Computed values

a shorted capacitor of tetragonal (P4mm) BaTiO3 (001) between RuO2-ended SrRuO3(001) electrodes, 17 cation planes thick, ending in BaO, cubic perovskite SrRuO3 strained to fit the film, abrupt single-domain model, planes counted from the interface that the polarization points away from
functional: r2SCAN+rVV10
remark: not checked against measurements
local density of states at the Fermi energy in cation plane 7: 9.9e-07 per eV per cation
local density of states at the Fermi energy in cation plane 8: 1.7e-06 per eV per cation
local density of states at the Fermi energy in cation plane 9: 1.4e-07 per eV per cation
local density of states at the Fermi energy in cation plane 10: 1.3e-05 per eV per cation
local density of states at the Fermi energy in cation plane 11: 1.4e-06 per eV per cation
local density of states at the Fermi energy in cation plane 12: 0.00022 per eV per cation